Q: What does r2SCANh give for K3ZnPH2 in Cm?
A: The theoretical electronic band gap is 1.89 eV.

Task: estimate the DFT-r2SCAN result for rhombohedral NbIrSr2O6 in R32, No. 155.
Answer: formation energy from the elements -2.58 eV atom⁻¹

Task: estimate the a study of an altermagnet's splitting in HSE06 (with r2SCAN's k-mesh correction) result for monoclinic Mn2CuF6 in P21/c, No. 14.
Answer: HSE06-calculated average altermagnetic (AM) splitting of opposite-spin bands 0.064 eV

Q: What does DFT-PBE give for GdPt2Sn in P63/mmc?
A: The density ρ is 13.23 g/cc, the decomposition energy (negative if stable) is -11 meV/atom, the cohesive energy of the solid is 5.45 eV atom⁻¹ and the Fermi-level density of states is 0.50 per eV per atom.

Q: What does r2SCAN+rVV10 give for cubic Tl4BrCl3 in Im-3m, No. 229?
A: The formation energy from the elements is -1.14 eV atom⁻¹.

Task: estimate the r2SCAN+rVV10 result for orthorhombic Au4Hg2S3 in Ibam, No. 72.
Answer: formation energy from the elements -0.07 eV atom⁻¹

Q: What does DFT-r2SCAN give for InTe2O5F in C2221?
A: The magnetic moment per atom is 0.00 μ_B/atom.

Task: estimate the r2SCANh result for rhombohedral HgBaTl2F6 in R-3, No. 148.
Answer: volume per atom 20.6 Å³ per atom